First-principles data

Crystal & Symmetry & Case & Functional & Result \\
\hline
strontium metavanadate & Cc & NM calculation & DFT-r2SCAN & formation enthalpy -2.77 eV/atom \\
Sr$_{2}$CoTcO$_{6}$ & P$\bar{1}$ & - & a test of r2SCAN+U's magnetic order (no splitting calculated) & mean AM spin splitting at the HSE06 level 0.000 eV \\
Li$_{2}$SrAs$_{2}$ & P4/mmm & - & r2SCAN+rVV10 & average volume per atom 21.0 Å³/atom \\
chromium sulfide chloride & Pbcm & - & r2SCAN+rVV10 & formation enthalpy -1.22 eV/atom \\